DFT results

C9H7BrN2O4 (P21) / r2SCAN+rVV10 / second-order elastic constant C<sub>44</sub>: 4.2 GPa / second-order elastic constant C<sub>55</sub>: 8.7 GPa / second-order elastic constant C<sub>66</sub>: 5.7 GPa / second-order elastic constant C<sub>15</sub>: -1.5 GPa / second-order elastic constant C<sub>25</sub>: 4.0 GPa / second-order elastic constant C<sub>35</sub>: 4.0 GPa
RuBiAs (P21/c) / r²SCAN / second-order elastic constant C<sub>46</sub>: -11.8 GPa
CrMnNi6 (P4/mmm) / r²SCAN / second-order elastic constant C<sub>11</sub>: 281 GPa / second-order elastic constant C<sub>12</sub>: 154 GPa / second-order elastic constant C<sub>13</sub>: 151 GPa / second-order elastic constant C<sub>33</sub>: 279 GPa / second-order elastic constant C<sub>44</sub>: 144 GPa / second-order elastic constant C<sub>66</sub>: 149 GPa
FeOSe (P21/c) / r²SCAN / second-order elastic constant C<sub>46</sub>: -2.7 GPa
Ca<sub>2</sub>RuSn<sub>2</sub> (C2/m, monoclinic) / r²SCAN / second-order elastic constant C<sub>11</sub>: 79.6 GPa / second-order elastic constant C<sub>12</sub>: 45.2 GPa / second-order elastic constant C<sub>13</sub>: 35.1 GPa / second-order elastic constant C<sub>22</sub>: 107 GPa / second-order elastic constant C<sub>23</sub>: 39.3 GPa / second-order elastic constant C<sub>33</sub>: 111 GPa
Co<sub>3</sub>Cr<sub>4</sub>(PO<sub>4</sub>)<sub>6</sub> (P-1, triclinic) / r2SCAN+U / second-order elastic constant C<sub>44</sub>: 86.6 GPa / second-order elastic constant C<sub>55</sub>: 62.1 GPa / second-order elastic constant C<sub>66</sub>: 62.3 GPa / second-order elastic constant C<sub>14</sub>: -14.7 GPa / second-order elastic constant C<sub>15</sub>: -13.3 GPa / second-order elastic constant C<sub>16</sub>: -1.1 GPa
LiCeGe2 (Pnma) / r²SCAN / second-order elastic constant C<sub>44</sub>: 56.2 GPa / second-order elastic constant C<sub>55</sub>: 40.7 GPa / second-order elastic constant C<sub>66</sub>: 61.6 GPa
YAuIn (P-62m, hexagonal) / r²SCAN / second-order elastic constant C<sub>11</sub>: 157 GPa / second-order elastic constant C<sub>12</sub>: 55.8 GPa / second-order elastic constant C<sub>13</sub>: 78.1 GPa / second-order elastic constant C<sub>33</sub>: 108 GPa / second-order elastic constant C<sub>44</sub>: 63.3 GPa
Tb<sub>4</sub>Mg<sub>3</sub>Co<sub>2</sub> (P2/m, monoclinic) / r²SCAN / second-order elastic constant C<sub>44</sub>: 35.5 GPa / second-order elastic constant C<sub>55</sub>: 35.6 GPa / second-order elastic constant C<sub>66</sub>: 29.4 GPa / second-order elastic constant C<sub>15</sub>: 6.5 GPa / second-order elastic constant C<sub>25</sub>: 1.6 GPa / second-order elastic constant C<sub>35</sub>: 1.3 GPa
Co(VO)<sub>2</sub>(PO<sub>4</sub>)<sub>2</sub> (P2<sub>1</sub>/c, monoclinic) / r2SCAN+U / second-order elastic constant C<sub>44</sub>: 72.3 GPa / second-order elastic constant C<sub>55</sub>: 66.1 GPa / second-order elastic constant C<sub>66</sub>: 75.7 GPa / second-order elastic constant C<sub>15</sub>: 37.2 GPa / second-order elastic constant C<sub>25</sub>: 2.7 GPa / second-order elastic constant C<sub>35</sub>: 34.6 GPa
Ag<sub>3</sub>InF<sub>8</sub> (P1, triclinic) / r²SCAN / second-order elastic constant C<sub>24</sub>: 0.0 GPa / second-order elastic constant C<sub>25</sub>: -1.4 GPa / second-order elastic constant C<sub>26</sub>: -1.5 GPa / second-order elastic constant C<sub>34</sub>: -0.8 GPa / second-order elastic constant C<sub>35</sub>: 1.4 GPa / second-order elastic constant C<sub>36</sub>: 1.2 GPa
Rb2KYF6 (P21/c) / r²SCAN / second-order elastic constant C<sub>44</sub>: 13.2 GPa / second-order elastic constant C<sub>55</sub>: 10.9 GPa / second-order elastic constant C<sub>66</sub>: 16.6 GPa / second-order elastic constant C<sub>15</sub>: 0.5 GPa / second-order elastic constant C<sub>25</sub>: -2.2 GPa / second-order elastic constant C<sub>35</sub>: 3.5 GPa
LiY(CN2)2 (Pbcn) / r²SCAN / second-order elastic constant C<sub>44</sub>: 11.6 GPa / second-order elastic constant C<sub>55</sub>: 5.6 GPa / second-order elastic constant C<sub>66</sub>: 4.8 GPa
La<sub>3</sub>Ag<sub>2</sub>Zn<sub>2</sub> (Immm, orthorhombic) / r²SCAN / second-order elastic constant C<sub>44</sub>: 25.3 GPa / second-order elastic constant C<sub>55</sub>: 8.4 GPa / second-order elastic constant C<sub>66</sub>: 22.9 GPa
YFeB<sub>14</sub> (Imma, orthorhombic) / r²SCAN / second-order elastic constant C<sub>11</sub>: 493 GPa / second-order elastic constant C<sub>12</sub>: 90.7 GPa / second-order elastic constant C<sub>13</sub>: 88.3 GPa / second-order elastic constant C<sub>22</sub>: 405 GPa / second-order elastic constant C<sub>23</sub>: 86.3 GPa / second-order elastic constant C<sub>33</sub>: 515 GPa
La<sub>2</sub>PtGe<sub>2</sub> (C2/m, monoclinic) / r²SCAN / second-order elastic constant C<sub>11</sub>: 129 GPa / second-order elastic constant C<sub>12</sub>: 51.0 GPa / second-order elastic constant C<sub>13</sub>: 52.8 GPa / second-order elastic constant C<sub>22</sub>: 145 GPa / second-order elastic constant C<sub>23</sub>: 62.4 GPa / second-order elastic constant C<sub>33</sub>: 117 GPa